Computed values

ordered NiPtGe$_{0.5}$Si$_{1.5}$ [Pm, #6] / PBE / mean distance from Pt to its 10 nearest neighbours: 2.630 Å / mean distance from Ni to its 10 nearest neighbours: 2.621 Å
PdPtGeSi [Pmn2$_{1}$, #31] / PBEsol / mean distance from Pt to its 10 nearest neighbours: 2.695 Å
TiPd2PtSi3Ge [Pm] / PBEsol / mean distance from Pt to its 10 nearest neighbours: 2.712 Å / mean distance from Pd to its 10 nearest neighbours: 2.718 Å